Computed values

CaScSe2 [P4/mmm], (110) surface, 11.2 Å film | HSE | computed band gap 0.00 eV
monoclinic Cs3PSe2S [Cm] | HSE | computed band gap 3.03 eV
tetragonal Cu8SiGe [P4/m] | HSEsol | computed band gap 0.00 eV
monoclinic PtNi3Si4 (010) [P2_1/m], 6.8 Å film | r²SCAN | computed band gap 0.00 eV
cubic ZrCuGa (110) [F-43m], 6.3 Å film | HSE | computed band gap 0.00 eV
triclinic Mo4Se6TeS [P1] | HISS (remark: doubtful) | computed band gap 0.30 eV
tetragonal MnGaSn (001) [I4/mmm], 18.3 Å film | PBEsol+SOC | computed band gap 0.00 eV
vacancy-ordered double perovskite Rb2ZrCl6 [Fm-3m], (111) surface, 17.5 Å film | HSE | computed band gap 5.05 eV
rhombohedral Hf2S3 (11-20) [R-3], 12.1 Å film | HSE | computed band gap 0.00 eV
Ag2Cu2AlInGa2Se4Te4 [C2] | HSE | computed band gap 1.24 eV
rhombohedral KYTe2 [R-3m] | r²SCAN | computed band gap 1.68 eV
antiferroelectric potassium cyanide (001), 5.3 Å film | HSE | computed band gap 6.56 eV
monoclinic SrPt2InSb (010) [P2_1/m], 9.0 Å film | GGA-PBEsol | computed band gap 0.00 eV
orthorhombic V3W2Mo3 (010) [Immm], 10.9 Å film | r²SCAN | computed band gap 0.00 eV
monoclinic TiTa5 (001) [P2_1/m], 16.0 Å film | HSE | computed band gap 0.00 eV
orthorhombic K2CuNbSe4 (100) [Fddd], 7.1 Å film | r²SCAN+D3(BJ)-ATM (remark: doubtful: a missing or small moment may come from starting with too little spin, or none) | computed band gap 0.00 eV